Calculated properties

GGA-PBEsol predicts that NiPd$_2$Mn in Pmm2 (+1.8% shear strain between [100] and [010]) has an electronic density of states near the Fermi level (within about 0.2 eV) of 1.182 states/eV per atom, a mean magnitude of the group velocity on the Fermi surface of 2.253 10⁵ m/s, a largest atomic spin magnetic moment of 3.505 μ_B, an elastic strain energy of 1.370 meV/atom and a shear stress σ$_s$ of 1.860 GPa.
GGA-PBEsol gives Co2AgPd in P2/m (-0.5% uniaxial strain along [001]) an electronic density of states near the Fermi level (within about 0.2 eV) of 1.193 states/eV per atom, a mean magnitude of the group velocity on the Fermi surface of 2.773 10⁵ m/s, a degree of spin polarisation around E$_F$ of -74.35 %, a largest atomic spin magnetic moment of 1.810 μ_B, an elastic strain energy of 0.236 meV/atom and a uniaxial tensile stress (negative in compression) of -1.029 GPa.
GGA-PBE gives W$_7$Na in P$\bar{4}$m2 (-1.5% biaxial strain in the (110) plane) an electronic density of states near the Fermi level (within about 0.2 eV) of 0.649 states/eV per atom, an elastic strain energy of 6.733 meV/atom and an average of the two in-plane principal stresses (tension taken as positive) of -4.337 GPa.
optB86b-vdW predicts that Si$_2$CGe in Cm has an electronic density of states near the Fermi level (within about 0.2 eV) of 0.389 states/eV per atom.
rSCAN predicts that Zr4CN3 in Pm-3m has an electronic density of states near the Fermi level (within about 0.2 eV) of 0.279 states/eV per atom.
GGA-PBEsol gives Ni$_6$FeMn in Fm$\bar{3}$m (-2.25% biaxial strain in the (001) plane, other dimensions held) an electronic density of states near the Fermi level (within about 0.2 eV) of 0.823 states/eV per atom, a degree of spin polarisation around E$_F$ of -23.63 %, a largest atomic spin magnetic moment of 3.045 μ_B, an elastic strain energy of 17.59 meV/atom and an average of the two in-plane principal stresses (tension taken as positive) of -11.98 GPa.
PBEsol+D3(BJ) predicts that BaN$_2$ (barium diazenide) in I4/mmm has an electronic density of states near the Fermi level (within about 0.2 eV) of 0.531 states/eV per atom and a mean magnitude of the group velocity on the Fermi surface of 5.799 10⁵ m/s.
PBE+SOC gives CrN (chromium(III) nitride) in P6$_3$/mmc (on the lattice of MoN) (remark: doubtful) an electronic density of states near the Fermi level (within about 0.2 eV) of 0.888 states/eV per atom.
revPBE predicts that Ni2NBr in P3m1 (at 15 GPa) has an electronic density of states near the Fermi level (within about 0.2 eV) of 1.000 states/eV per atom.
GGA-PBE predicts that Ta$_2$W in P$\bar{3}$m1 has an electronic density of states near the Fermi level (within about 0.2 eV) of 0.983 states/eV per atom.
PBE+D3(BJ) predicts that rock salt lanthanum monoarsenide in Fm$\bar{3}$m (-3.6% biaxial strain in the (001) plane, other dimensions held) (remark: doubtful) has an electronic density of states near the Fermi level (within about 0.2 eV) of 0.135 states/eV per atom.
GGA-PBEsol gives VN (vanadium(III) nitride) in P$\bar{6}$2m an electronic density of states near the Fermi level (within about 0.2 eV) of 0.282 states/eV per atom.
GGA-PBEsol predicts that Zn$_2$Ni$_5$Fe$_3$ in P4/mmm has an electronic density of states near the Fermi level (within about 0.2 eV) of 0.605 states/eV per atom, a degree of spin polarisation around E$_F$ of -36.85 % and a largest atomic spin magnetic moment of 2.695 μ_B.
PW91 gives SnInAg$_2$ in Cmmm (remark: doubtful) an electronic density of states near the Fermi level (within about 0.2 eV) of 0.322 states/eV per atom.
LAK gives ZrSi2-type hafnium digermanide (+0.5% biaxial strain in the (001) plane) an electronic density of states near the Fermi level (within about 0.2 eV) of 0.271 states/eV per atom.
GGA-PBEsol gives NbP (niobium monophosphide) in P$\bar{6}$m2 an electronic density of states near the Fermi level (within about 0.2 eV) of 0.252 states/eV per atom, a mean magnitude of the group velocity on the Fermi surface of 3.161 10⁵ m/s, a Voigt–Reuss–Hill shear modulus of 120.2 GPa, a VRH-averaged elastic modulus E of 300.4 GPa, an energy difference ΔE with respect to the I41md phase of 9.91 meV/atom and a VRH Poisson's ratio of 0.249.
rev-vdW-DF2 gives AlBNP in P3m1 an electronic density of states near the Fermi level (within about 0.2 eV) of 0.204 states/eV per atom.
rev-vdW-DF2 gives NiFeSe2 in P-4m2 (remark: not the ground state) an electronic density of states near the Fermi level (within about 0.2 eV) of 0.877 states/eV per atom, a mean magnitude of the group velocity on the Fermi surface of 2.437 10⁵ m/s, a degree of spin polarisation around E$_F$ of 49.18 % and a largest atomic spin magnetic moment of 1.343 μ_B.
r2SCAN meta-GGA predicts that Pd$_2$Ru$_3$Ge$_2$Si$_3$ in Cmmm (at 4.5 GPa) has an electronic density of states near the Fermi level (within about 0.2 eV) of 0.274 states/eV per atom.
r2SCAN+rVV10 gives AlBCS in P3m1 an electronic density of states near the Fermi level (within about 0.2 eV) of 0.268 states/eV per atom and a mean magnitude of the group velocity on the Fermi surface of 6.894 10⁵ m/s.
PBEsol+D3(BJ) predicts that an ultrathin sheet of GaAuSSe (on the lattice of InGaSSe) has an electronic density of states near the Fermi level (within about 0.2 eV) of 0.595 states/eV per atom.
LDA (VWN) predicts that AlPdAg$_2$ in P3m1 (at 2.5 GPa) has an electronic density of states near the Fermi level (within about 0.2 eV) of 0.323 states/eV per atom.
PW91 predicts that ScTaIn₂As₂ in F222, No. 22 (under biaxial strain of +2.25% in the (001) plane) has an electronic density of states near the Fermi level (within about 0.2 eV) of 0.555 states/eV per atom, an elastic strain energy of 10.35 meV/atom and an average of the two in-plane principal stresses (tension taken as positive) of 3.496 GPa.
GGA-PBEsol gives InZnY$_6$C$_2$ in P4/mmm an electronic density of states near the Fermi level (within about 0.2 eV) of 0.867 states/eV per atom.
optB86b-vdW predicts that PtCoW$_2$ in Pmm2 (at 4 GPa) has an electronic density of states near the Fermi level (within about 0.2 eV) of 0.574 states/eV per atom and a mean magnitude of the group velocity on the Fermi surface of 4.490 10⁵ m/s.
PBE+D3(BJ) gives Cu3Ag3Sn2 in P4mm (-4.5% biaxial strain in the (001) plane) an electronic density of states near the Fermi level (within about 0.2 eV) of 0.271 states/eV per atom.
rSCAN gives β-molybdenum monoboride an electronic density of states near the Fermi level (within about 0.2 eV) of 0.422 states/eV per atom and a mean magnitude of the group velocity on the Fermi surface of 6.060 10⁵ m/s.
GGA-PBEsol gives WRuCN in P6$_3$mc an electronic density of states near the Fermi level (within about 0.2 eV) of 0.643 states/eV per atom.
r2SCAN meta-GGA predicts that As$_3$Se$_2$S in P$\bar{3}$m1 has an electronic density of states near the Fermi level (within about 0.2 eV) of 0.523 states/eV per atom.
GGA-PBEsol gives CuCoNb in Imma (-1.2% uniaxial strain along [001]) an electronic density of states near the Fermi level (within about 0.2 eV) of 1.284 states/eV per atom, a degree of spin polarisation around E$_F$ of 4.97 %, a largest atomic spin magnetic moment of 0.216 μ_B, an elastic strain energy of 1.055 meV/atom and a uniaxial tensile stress (negative in compression) of -2.213 GPa.
r2SCAN meta-GGA gives D023 TiAl3 in I4/mmm an electronic density of states near the Fermi level (within about 0.2 eV) of 0.319 states/eV per atom and a T$_m$ of 1831 K. Experimentally, TiAl3 (D0_22, I4/mmm) has a melting point of 1400 °C, or 1673 K (incongruent, peritectic to liquid + TiAl).
PBE+D3(BJ) predicts that CuO (copper monoxide) in P4$_2$/mmc (at 6 GPa) has an electronic density of states near the Fermi level (within about 0.2 eV) of 0.553 states/eV per atom and a mean magnitude of the group velocity on the Fermi surface of 3.005 10⁵ m/s.